Computed values

Within HSE, the K-Sr-Sn-Bi compound K4Sr12Sn7Bi12 (P-43n) is found to have a calculated Eg (direct) of 0.80 eV. Within HSE, orthorhombic LaGaO3 (Pnma) is found to have a calculated Eg (direct) of 5.51 eV. Experiment gives it a band gap of 4.4 eV (orthorhombic perovskite). K2SnSi3O9·H2O (P21/c) was studied in HSE, where its calculated Eg (direct) equals 6.02 eV. SiO(SeO3) (Pnma) was studied in HSE, where its calculated Eg (direct) equals 5.84 eV. Cs4Ta2S11 (Pca21) was studied in HSE, where its calculated Eg (direct) equals 2.66 eV. Within HSE, NaLaSn2(P2S6)2 (P1) is found to have a calculated Eg (direct) of 3.12 eV and a calculated Eg^SOC of 2.89 eV. the thallium bismuth telluride Tl9BiTe6 (I4/m) was studied in HSE, where its calculated Eg (direct) equals 0.89 eV. ordered Ga0.5Al0.5Cl2 (Pnna) was studied in HSE, where its calculated Eg (direct) equals 5.50 eV. neodymium aluminate (R-3c) was studied in HSE (remark: 4f levels left out), where its calculated Eg (direct) equals 5.76 eV. the silver selenide AgSe (Pbca) was studied in HSE, where its calculated Eg (direct) equals 1.38 eV. the platinum selenide PtSe (P42/m) was studied in HSE, where its calculated Eg (direct) equals 1.19 eV, its crystal density equals 11.57 g/cm³ and its E_compound − E_competing phases equals 17 meV per atom. ordered Hf0.3Ti0.7O2 (P21/c) was studied in HSE, where its calculated Eg (direct) equals 3.65 eV, its calculated Eg^SOC equals 3.65 eV, its crystal density equals 6.00 g/cm³ and its E_compound − E_competing phases equals 49 meV per atom. Within r2SCAN+rVV10, FeTeSe (Pmn21) is found to have a calculated Eg (direct) of 0.99 eV. the silver copper nickel oxide AgCuNiO4 (P2/m) was studied in HSE, where its calculated Eg (direct) equals 0.39 eV. Ca2ScIn2GaO8 (C2/m) was studied in HSE, where its calculated Eg (direct) equals 3.94 eV, its crystal density equals 4.91 g/cm³ and its E_compound − E_competing phases equals 57 meV per atom. Within HSE06+D3, the strontium calcium hydride SrCa2H6 (P-3m1) is found to have a calculated Eg (direct) of 3.91 eV, a calculated Eg^SOC of 1.18 eV, a crystal density of 2.34 g/cm³ and an E_compound − E_competing phases of 55 meV per atom.